Simulation summary

formula; space group; case; functional; result
IrRh2Al4; Cmmm; -; DFT-PBEsol; "mean density of states in a window of roughly ±0.2 eV centred on EF 0.377 states/eV per atom; arithmetic mean of the Voigt and Reuss shear moduli 86.04 GPa; VRH Young's modulus 222.9 GPa; Poisson's ratio (Voigt–Reuss–Hill average) 0.296; polycrystalline longitudinal sound velocity 6.014 km s⁻¹; transverse elastic wave velocity in the polycrystal 3.239 km s⁻¹"
TiPd7; I4/mmm; +1.2% (100) biaxial strain; DFT-PBEsol; "mean density of states in a window of roughly ±0.2 eV centred on EF 0.853 states/eV per atom; total energy per atom referenced to zero strain 2.246 meV per atom; ⟨σ∥⟩ (tension positive) 2.242 GPa"